Al(CH3)2 adsorbed on Al-terminated RuAl(100) precovered with 2.5 Me-amd per nm², 1.61 nm² cell, Me-amd: N,N'-dimethylacetamidinate | r2SCAN+rVV10//rev-vdW-DF2 (remark: the same calculation in rev-vdW-DF2 missed its lab check on clean surfaces) | formation energy (against Al(s), CH4(g) and H2(g)): 0.93 eV
missing O atom near the interface of a SiO2 film on Si(111), 4.5 Å from interface 1 on the amorphous SiO2 side, bonded to 2 Si atoms, E_F at the valence-band top of Si, relative to molecular O2 | hybrid DFT (HSE06) (remark: one site in one model; not checked against measurements) | formation energy (charge +2): 7.80 eV | formation energy (charge +1): 7.20 eV | formation energy (charge 0): 5.34 eV
interstitial chlorine in amorphous indium gallium zinc oxide (In:Ga:Zn = 1:2:1), where the charge -1 state is a chloride ion with Cl bound to one Ga at 2.39 Å and one Zn at 2.43 Å, Fermi energy at the conduction band edge, relative to half a Cl2 molecule | HSE06 (relaxed in HSE06) (remark: a learned potential made the glass; not checked against measurements; one site in one model; includes a lasting rearrangement of the glass) | formation energy (charge -1): -0.78 eV
Al(C2H5)Cp adsorbed on Al-terminated Ni2Al3(10-11) | r2SCAN+rVV10//rev-vdW-DF2 (remark: the same calculation in rev-vdW-DF2 missed its lab check; an adsorbate's ring lies on the surface, and has nearly left its metal) | formation energy (against Al(s), CH4(g) and H2(g)): 6.44 eV